1. clean AlN(10-10), etch step CHF3(g) → CF2 (near the surface, with no covalent bond to it) + F (on 1 Al) + H (on 1 N) (CHF3 breaking its C-F bond), 0.93 nm² surface cell: rev-vdW-DF2//r²SCAN+rVV10 (remark: not checked against measurements) E_ads = E(surface + reactant) − E(surface) − E(reactant) -0.65 eV, E_rxn (product minus isolated reactants) -1.18 eV
2. Ge(001) surface with a 2×1 surface unit cell and H termination, reaction Ge2H6(g) + H* → GeH3* + GeH4(g) (exchange with a surface group; the molecule's Ge atom gives one of its own H atoms to the leaving group, and takes the surface's) at a surface Ge atom, 2.56 nm² surface cell: ωB97M-V//r²SCAN+rVV10 with a CCSD(T) cluster correction (remark: not checked against measurements) adsorption energy before reaction, E(adsorbed) − E(separated) -0.51 eV, energy of reaction between isolated reactants and isolated products -0.33 eV, reaction energy from separated reactants to adsorbed products, before desorption -0.62 eV, desorption energy of the volatile product 0.30 eV
3. hydrogen-covered silicon (001)-2×1 surface containing nonrebonded SB steps, reaction SiCl2(g) + H* → SiHCl2* (insertion in a surface bond) at a surface Si atom at a step's edge, 4.73 nm² surface cell: RPBE//r²SCAN+rVV10 (remark: not checked against measurements) adsorption energy before reaction, E(adsorbed) − E(separated) 0.19 eV, energy change on going from the separated reactants to the product -0.69 eV
4. α-cristobalite SiO2(101) with 4.9 single Si-OH groups per nm², reaction O-SiMe2(NMe2)* + MeOH → O-SiMe2(OMe)* + HNMe2 (co-reactant's ligand exchange; following O-H* + SiMe2(NMe2)2 → O-SiMe2(NMe2)* + HNMe2; the grafted Si is bonded to one O of the surface), 1.63 nm² surface cell: HSE06-D3(BJ)//r²SCAN+rVV10 (remark: not checked against measurements) adsorption energy before reaction, E(adsorbed) − E(separated) -0.80 eV, energy of reaction between isolated reactants and isolated products -0.27 eV, reaction energy from separated reactants to separated products, best site found -0.40 eV
5. H-terminated Si(001)-(2×1) except at the reaction site, reaction B2H6(g) → BH3* + BH3(g) (dissociative adsorption) at the two atoms of one dimer (bare Ge and bare Ge), 2.36 nm² surface cell: ωB97M-V//r²SCAN+rVV10 (remark: not checked against measurements) adsorption energy before reaction, E(adsorbed) − E(separated) -0.43 eV, energy of reaction between isolated reactants and isolated products 0.37 eV
6. clean GaAs(001)-c(4×4)α, reaction AsH3(g) → AsH2* + H* (dissociative adsorption; AsH2 goes to the Ga atom and H to the As atom) at the two atoms of one dimer (bare Ga and bare As), the dimer is the middle one of its block, 1.28 nm² cell: HSE06-D3(BJ)//r²SCAN+rVV10 (remark: not checked against measurements) adsorption energy before reaction, E(adsorbed) − E(separated) -0.80 eV, energy change on going from the separated reactants to the product -0.80 eV
7. H-terminated Si(001)-(2×1) except at the reaction site, reaction SiH2Cl2(g) → SiH2Cl* + Cl* (dissociative adsorption; SiH2Cl goes to the C atom and Cl to the Si atom) at the two atoms of one dimer (bare Si and bare C), 2.36 nm² surface cell: ωB97M-V//r²SCAN+rVV10 (remark: not checked against measurements) adsorption energy before reaction, E(adsorbed) − E(separated) -0.54 eV, energy change on going from the separated reactants to the product -2.53 eV
8. clean Si0.25Ge0.75(001)-(2×1) at the in-plane lattice constant of Si (−3.0% strain), reaction Si2H6(g) → Si2H5* + H* (dissociative adsorption) at the two atoms of one dimer (bare Si and bare Si), 2.36 nm² surface cell: r²SCAN+rVV10 (remark: not checked against measurements; one random arrangement of the alloy) adsorption energy before reaction, E(adsorbed) − E(separated) -0.64 eV, energy change on going from the separated reactants to the product -2.50 eV
9. strained Si0.75Ge0.25(001)-(2×1):Cl, lattice-matched in plane to Si (strain −1.0%), reaction SiH4(g) + Cl* → H* + SiH3Cl(g) (exchange with a surface group; the two bonds swap partners) at a surface Si atom, 2.36 nm² surface cell: RPBE//r²SCAN+rVV10 (remark: not checked against measurements; one random arrangement of the alloy) adsorption energy before reaction, E(adsorbed) − E(separated) 0.08 eV, energy of reaction between isolated reactants and isolated products -0.19 eV, reaction energy from separated reactants to adsorbed products, before desorption 0.83 eV
10. pristine amorphous HfO2 surface, etch step *Hf + *OH + HCl(g) → *Hf-Cl + H2O(g) (HCl turning OH into H2O; once the site has reacted with 1 HCl), 1.19 nm² surface cell: RPBE//r²SCAN+rVV10 (remark: not checked against measurements; one patch of a glass that a learned potential made) E_ads of the reactant prior to reaction (more negative = stronger binding) 0.15 eV, E_rxn, isolated reactants to isolated products 0.14 eV, reaction energy from the separated reactants to the adsorbed products, before desorption 0.16 eV, energy to desorb the gaseous product -0.01 eV
11. fluorinated bixbyite In2O3(111) with 3.4 F/nm², ligand transfer F* + AlCl(CH3)2 → CH3* + AlFCl(CH3), which hands CH3 to a top In atom (originally bonded to 3 O and 3 F), 1.78 nm² surface cell: RPBE//r²SCAN+rVV10 (remark: not checked against measurements) E_ads of the reactant prior to reaction (more negative = stronger binding) -1.02 eV, E_rxn, isolated reactants to isolated products 0.13 eV, reaction energy from the separated reactants to the adsorbed products, before desorption -1.54 eV, energy to desorb the gaseous product 1.67 eV
12. α-AlF3(01-12) decorated with a single added AlF3 unit, ligand transfer F* + SiHCl(CH3)2 → H* + SiFCl(CH3)2, which hands H to the added Al atom (originally bonded to 5 F), 1.92 nm² surface cell: RPBE//r²SCAN+rVV10 (remark: not checked against measurements) E_ads of the reactant prior to reaction (more negative = stronger binding) 0.04 eV, E_rxn, isolated reactants to isolated products 0.26 eV, reaction energy from the separated reactants to the adsorbed products, before desorption 0.00 eV, energy to desorb the gaseous product 0.26 eV
13. clean Si(001)-2x1, one P in the nearest non-bonded like site of the top layer, reaction PH3(g) → PH2* + H* (dissociative adsorption) at the two atoms of one dimer (bare Si and bare Si), 2.36 nm² surface cell: RPBE//r²SCAN+rVV10 (remark: not checked against measurements; the adsorbed state is at another site) adsorption energy before reaction, E(adsorbed) − E(separated) -0.73 eV
14. amorphous Si2N2O with 1.7 NH2, 3.4 OH and 3.4 NH per nm², etch step (*NH)2(*O)Si(OH) + HF(g) → (*NH)(*O)SiF(OH) + *NH2 (HF breaking the Si-N back bond), at the Si that starts bonded to O at 1.62, O at 1.66, N at 1.70 and N at 1.73 Å, whose 1.73 Å bond breaks, 1.18 nm² cell: rev-vdW-DF2//r²SCAN+rVV10 (remark: not checked against measurements; one patch of a glass that a learned potential made; one site of one small amorphous model; the surface is metastable, as it has a lower form) E_ads = E(surface + reactant) − E(surface) − E(reactant) -0.82 eV, ΔE_rxn (separated reactants → product, best site found) -1.09 eV
15. hydroxylated wurtzite ZnO(10-10), with 3.0 terminal OH, 3.0 bridging OH and 3.0 H2O per nm², reaction O-H* + TiCl4 → O-TiCl3* + HCl (first ligand exchange), 1.34 nm² surface cell: ωB97M-V//r²SCAN+rVV10 (remark: not checked against measurements; other bonds change too) adsorption energy before reaction, E(adsorbed) − E(separated) -1.74 eV, energy of reaction between isolated reactants and isolated products -1.20 eV, reaction energy from separated reactants to adsorbed products, before desorption -1.56 eV, desorption energy of the volatile product 0.36 eV
16. F-terminated β-Ga2O3(010) (11.6 F/nm²), ligand transfer F* + AlCl(CH3)2 → Cl* + AlF(CH3)2, which hands Cl to a top Ga atom (originally bonded to 3 F and 2 O; already with 1 Cl in place of as many F), 1.37 nm² surface cell: rev-vdW-DF2//r²SCAN+rVV10 (remark: not checked against measurements; the surface is metastable, as it has a lower form) E_ads of the reactant prior to reaction (more negative = stronger binding) -1.77 eV
17. clean α-MoO3(010), ligand transfer O* + CF4 → O-CF3* + F*, which hands F to a top Mo atom (originally bonded to 6 O), 1.29 nm² surface cell: r²SCAN+rVV10 (remark: not checked against measurements; the slab may be too thin) E_ads of the reactant prior to reaction (more negative = stronger binding) -0.23 eV, energy change from the separated reactants to the product 0.31 eV
18. bare Mo(110) surface, reaction aniline → NHPh* + H* (dissociative adsorption), 1.12 nm² surface cell: r²SCAN+rVV10 (remark: not checked against measurements) adsorption energy before reaction, E(adsorbed) − E(separated) -3.47 eV, energy change on going from the separated reactants to the product -3.52 eV, reaction energy ΔE, separated reactants → product, at the most favorable site found -4.07 eV
19. Cl-covered Ge(001)-2×1, reaction H2(g) + Cl* → H* + HCl(g) (exchange with a surface group; the two bonds swap partners) at a surface Sn atom next to Ge, 2.56 nm² cell: r²SCAN+rVV10 (remark: not checked against measurements) adsorption energy before reaction, E(adsorbed) − E(separated) -0.03 eV, energy of reaction between isolated reactants and isolated products 0.73 eV, reaction energy from separated reactants to adsorbed products, before desorption 0.53 eV, desorption energy of the volatile product 0.20 eV
20. HfF4(100), ligand transfer F* + SiCl(CH3)3 → Cl* + SiF(CH3)3, which hands Cl to a top Hf atom (originally bonded to 6 F), 1.52 nm² cell: HSE06-D3(BJ)//r²SCAN+rVV10 (remark: not checked against measurements) E_ads of the reactant prior to reaction (more negative = stronger binding) -1.08 eV, E_rxn, isolated reactants to isolated products -0.15 eV, reaction energy from the separated reactants to the adsorbed products, before desorption -1.06 eV, energy to desorb the gaseous product 0.91 eV
21. clean Si(001)-2x1, one Sn in the nearest non-bonded like site of the top layer, reaction SiH4(g) → SiH3* + H* (dissociative adsorption) at the two atoms of one dimer (bare Si and bare Si), 2.36 nm² surface cell: r²SCAN+rVV10 (remark: not checked against measurements) adsorption energy before reaction, E(adsorbed) − E(separated) -0.37 eV, energy change on going from the separated reactants to the product -2.21 eV
22. diamond (111) face with all other surface sites capped by H atoms, reaction H(g) + Cl* → HCl(g) (abstraction by a radical) at a surface C atom, with an H-terminated C neighbour, 0.88 nm² supercell: HSE06-D3(BJ)//r²SCAN+rVV10 (remark: not checked against measurements) adsorption energy before reaction, E(adsorbed) − E(separated) 0.00 eV, energy of reaction between isolated reactants and isolated products -0.75 eV, reaction energy from separated reactants to adsorbed products, before desorption -0.94 eV, desorption energy of the volatile product 0.19 eV